Calculated properties

formula	space group	theory	formation enthalpy [eV atom⁻¹]
triclinic C$_{15}$H$_{19}$NO	#2	r²SCAN+rVV10	-0.10
triclinic Y(HSO$_4$)$_3$·H$_2$O	#2	DFT-r2SCAN	-1.63
tetragonal Fe1 Pt2 Zr1	#123	DFT-r2SCAN	-0.77
cubic N1 S1 Sn2 Sr6	#225	r²SCAN+rVV10	-1.11
tetragonal F4 Fr2 Sr1	#139	DFT-r2SCAN	-3.39
orthorhombic Al4 Ga1 Zn1	#63	DFT-r2SCAN	0.09
Ru2MnAl	Fm-3m	DFT-r2SCAN	-0.49
tetragonal Hf1 Mg1 Zn2	#123	DFT-r2SCAN	-0.19
monoclinic Au1 Ga1 La1	#12	DFT-r2SCAN	-0.86
tetragonal Ga2 Mg1 Pd9	#123	DFT-r2SCAN	-0.45
monoclinic Br2 Cl4 Hf1 Tl2	#12	r²SCAN+rVV10	-1.68
orthorhombic Nb6 Ta5 Zr1	#71	DFT-r2SCAN	0.04